Computed values

ZrAgAu (I4mm) by HSE06 => mean atomic volume 18.7 A^3/atom
hexagonal Co1 Hf1 P1 (No. 187) by MACE-MPA-0 (machine-learned potential) (remark: without LO-TO splitting) => highest Γ-point phonon frequency 369 1/cm
In3AlAs2Sb2 (P3m1), -2% uniaxial strain along [0001] by PBEsol => lowest zone-center optical phonon frequency (negative if imaginary) 23.52 1/cm
Rb2TeBr6 (I4/m) by HSE06 => computed lowest direct band-gap energy E_dir 3.044 eV
tetragonal Sc1 Sn1 Sr1 (No. 129) by PET-OMAD-S (machine-learned potential) (remark: without LO-TO splitting) => highest Γ-point phonon frequency 205 1/cm
SrRhF6 (R-3) by r2SCAN (remark: doubtful: two programs disagree under PBEsol) => density ρ 4.083 g/cm^3, lattice parameter a 5.325 Å, unit-cell edge length c 15.13 Å
rhombohedral H6 Mn1 Na3 (No. 148) by r2SCAN+rVV10 => magnetic moment per atom 0.20 μB per atom
cubic Hf1 Mo2 Nb1 (No. 225) by PBEsol => elastic constant C44 37.62 GPa, orientationally averaged unscreened plasma frequency 8.163 eV, product of resistivity and electron mean free path, averaged over directions 5.182 10⁻¹⁶ Ω m², Hill-averaged Poisson ratio 0.385, speed of sound (longitudinal, polycrystalline) 4.846 km/s, v_t (polycrystal) 2.095 km/s